Simulation summary

Fe3Co3Mg2C2 (P4mm), +0.5% uniaxial strain along [110] / LDA / DOS near E_F (about ±0.2 eV): 0.813 states/eV per atom / spin polarisation in the vicinity of the Fermi level: -60.89 % / largest single-site spin moment (m_max): 1.362 μB